Calculated properties

Crystal & Symmetry & System & Theory & Result \\
\hline
Y-Pt-Pd-In compound YPtPdIn & F-43m, No. 216 & (110) facet, 7.1 Å thin film & r²SCAN+SOC & electronic density of states near the Fermi level (within about 0.2 eV) 0.554 states/eV per atom \\
β-TiAl2O5 & - & Ru(Ti), 16.7% Ru doping & r²SCAN & net spin magnetic moment per cell 2 μB \\
perovskite SnBaO3 & - & Ag(Sn), substitution level 1/7 & PET-OMat-S (machine-learned potential) & ΔE_sub 6.4 eV \\
Ag-Cu compound Ag6Cu & R-3m, No. 166 & - & SOGGA & electronic density of states near the Fermi level (within about 0.4 eV) 0.267 states/eV per atom \\